Q: What does DFT (r2SCAN) give for a neutral vacant N site in β-tantalum oxynitride (space group P21/c, monoclinic)?
A: The change of the net moment by a vacancy is 0.00 μB.

Task: estimate the DFT (r2SCAN) result for a neutral Y vacancy in Y11Ir4Tl9 (space group Cmmm).
Answer: change of the net moment by a vacancy 0.00 μB

Task: estimate the r²SCAN+rVV10 result for a neutral Cd vacancy in CdZn2S3 (space group Cmc21).
Answer: change of the net moment by a vacancy 0.00 μB

Task: estimate the r²SCAN+U result for a neutral vacant O site in NiCaO2 (space group R-3m, rhombohedral).
Answer: change of the net moment by a vacancy 0.00 μB

Q: What does DFT (r2SCAN) give for a neutral vacant Bi site in silver bismuth tetraiodide (AgBiI4) (space group Imma, orthorhombic) (remark: unsure)?
A: The change of the net moment by a vacancy is 0.00 μB.

Q: What does r²SCAN+U give for a neutral vacant O site in NiTeO4 (space group P21/c, monoclinic)?
A: The change of the net moment by a vacancy is 0.00 μB.

Task: estimate the DFT (r2SCAN) result for a neutral vacant Mn site in Al2NiMn (space group P4/mmm, tetragonal).
Answer: change of the net moment by a vacancy -2.7 μB

Q: What does DFT (r2SCAN) give for a neutral O vacancy in Li3MnNb4O12 (space group P1)?
A: The change of the net moment by a vacancy is -0.57 μB.

Q: What does DFT (r2SCAN) give for a neutral vacant N site in In2Eu4N (space group I41/amd, tetragonal)?
A: The change of the net moment by a vacancy is 2.18 μB.

Task: estimate the DFT (r2SCAN) result for a neutral vacant Al site in Al2ZnGeN4 (space group Pmn21, orthorhombic).
Answer: change of the net moment by a vacancy 3 μB

Q: What does r²SCAN+rVV10 give for a neutral Se vacancy in Sc2GeSe (space group I41/amd)?
A: The change of the net moment by a vacancy is 1 μB.

Task: estimate the r²SCAN+rVV10 result for a neutral O vacancy in SrYO (space group C2/m).
Answer: change of the net moment by a vacancy 0.00 μB

Task: estimate the r²SCAN+rVV10 result for a neutral vacant S site in ScAsS (space group P4/nmm, tetragonal).
Answer: change of the net moment by a vacancy 0.00 μB

Task: estimate the DFT (r2SCAN) result for a neutral Al vacancy in LiAlTe2 (space group I-42d).
Answer: change of the net moment by a vacancy 1 μB

Task: estimate the DFT (r2SCAN) result for a neutral Sr vacancy in Sr12Al14O33 (space group P1).
Answer: change of the net moment by a vacancy 0.00 μB

Task: estimate the DFT (r2SCAN) result for a neutral vacant Cu site in CdCuAgSiS4 (space group Pc, monoclinic).
Answer: change of the net moment by a vacancy 0.00 μB

Task: estimate the DFT (r2SCAN) result for a neutral vacant In site in In2IrSr (space group Cmcm, orthorhombic).
Answer: change of the net moment by a vacancy 0.00 μB

Q: What does DFT (r2SCAN) give for a neutral vacant Fe site in Al16Fe3Y4 (space group P4/mmm, tetragonal)?
A: The change of the net moment by a vacancy is 1.72 μB.

Task: estimate the DFT (PBEsol) result for a neutral O vacancy in Cu3Nb2O8 (space group P-1).
Answer: change of the net moment by a vacancy 0.05 μB

Q: What does DFT (r2SCAN) give for a neutral vacant Cu site in HgCuAgSiSe4 (space group I-4, tetragonal)?
A: The change of the net moment by a vacancy is 0.00 μB.

Task: estimate the r²SCAN+rVV10 result for a neutral vacant O site in Ti2PbO6 (space group C2/m, monoclinic).
Answer: change of the net moment by a vacancy 0.00 μB

Q: What does DFT (r2SCAN) give for a neutral vacant Fe site in Ni5Fe4 (space group I4/mmm, tetragonal)?
A: The change of the net moment by a vacancy is -2.11 μB.

Q: What does r²SCAN+rVV10 give for a neutral Sc vacancy in ScIn3S6 (space group Pm)?
A: The change of the net moment by a vacancy is 0.00 μB.

Task: estimate the r²SCAN+rVV10 result for a neutral vacant Cd site in Cd3Te2S (space group P3m1, trigonal).
Answer: change of the net moment by a vacancy 0.00 μB

Task: estimate the DFT (r2SCAN) result for a neutral C vacancy in VCrAlC (space group P-3m1).
Answer: change of the net moment by a vacancy 4.34 μB

Task: estimate the r²SCAN+U result for a neutral vacant vanadium site in V4YGd3O16 (space group C222, orthorhombic).
Answer: change of the net moment by a vacancy -1 μB

Task: estimate the r²SCAN+rVV10 result for a neutral Cd vacancy in HgCd3Se4 (space group P-43m).
Answer: change of the net moment by a vacancy 0.00 μB

Q: What does r²SCAN+rVV10 give for a neutral I vacancy in LiAuI4 (space group P21/c)?
A: The change of the net moment by a vacancy is 1 μB.

Q: What does DFT (r2SCAN) give for a neutral Pd vacancy in WPd2 (space group Immm)?
A: The change of the net moment by a vacancy is 0.00 μB.

Q: What does DFT (r2SCAN) give for a neutral vacant Cu site in Hf3Cu2Tl2Se8 (space group C2/m, monoclinic)?
A: The change of the net moment by a vacancy is 0.00 μB.

Q: What does DFT (r2SCAN) give for a neutral vacant S site in ZnCu2GeTe2S2 (space group C2, monoclinic)?
A: The change of the net moment by a vacancy is 0.00 μB.

Task: estimate the DFT (r2SCAN) result for a neutral vacant S site in GaZn3AgS5 (space group P1, triclinic).
Answer: change of the net moment by a vacancy 0.00 μB